DFT results

* Ta6MnFeIr8 (No. 71): PET-OMat-S (machine-learned potential) aggregate shear-wave velocity VS 2.336 km s⁻¹, Debye temperature (elastic) 312.7 K
* Ir4BiAs3S4 (No. 146): PET-OMAD-S (machine-learned potential) aggregate shear-wave velocity VS 2.957 km s⁻¹, Debye temperature (elastic) 380.5 K
* CuZnCdInS4 (No. 82): r²SCAN aggregate shear-wave velocity VS 2.361 km s⁻¹, Debye temperature (elastic) 282.9 K
* Al3GaP4S12Se4 (No. 1): PET-MAD-S 1.6+D3(BJ) (machine-learned potential) aggregate shear-wave velocity VS 2.493 km s⁻¹, Debye temperature (elastic) 288.8 K
* MnNiSn (No. 194): PBEsol aggregate shear-wave velocity VS 2.310 km s⁻¹, Debye temperature (elastic) 317.8 K
* Zr6ZnBiSb (No. 174): PET-OMAD-S (machine-learned potential) aggregate shear-wave velocity VS 2.479 km s⁻¹, Debye temperature (elastic) 295.3 K
* SrAs2SeS3 (P1): MACE-MPA-0 (machine-learned potential) aggregate shear-wave velocity VS 1.698 km s⁻¹, Debye temperature (elastic) 183.9 K
* Mg4Zn2S4TeSe (No. 8): PET-MAD-S 1.6+D3(BJ) (machine-learned potential) aggregate shear-wave velocity VS 2.523 km s⁻¹, Debye temperature (elastic) 295.1 K
* TaNbPd6 (P-6m2): HSE06 aggregate shear-wave velocity VS 2.726 km s⁻¹, Debye temperature (elastic) 367.0 K
* Hf4Cu11Ni (No. 8): PET-OMat-S (machine-learned potential) aggregate shear-wave velocity VS 2.085 km s⁻¹, Debye temperature (elastic) 289.1 K
* Zr2Ir2SiGe (No. 31): SevenNet-0 (machine-learned potential) aggregate shear-wave velocity VS 1.892 km s⁻¹, Debye temperature (elastic) 249.0 K
* Hf5TiCo4Li6 (No. 38): MACE-MPA-0 (machine-learned potential) aggregate shear-wave velocity VS 1.941 km s⁻¹, Debye temperature (elastic) 254.0 K